DFT results

Within r2SCAN+rVV10, a cubic NdSe (100)/cubic BAs (100) stack is found to have a shortest interfacial contact distance of 2.76 Å.

Within r2SCAN+rVV10, Fm-3m Pt(100) on Fm-3m HgF2(111), fit 3 (remark: this method failed a lab check: work of separation) is found to have a work of separation of 1.24 J m-2.